With PBE, we obtain for Ge1 O8 Si3 in Immm, no. 71 (+2.25% shear, axes [010] and [100]) an E_strain of 2.818 meV atom⁻¹ and a shear component of the stress tensor of 4.717 GPa.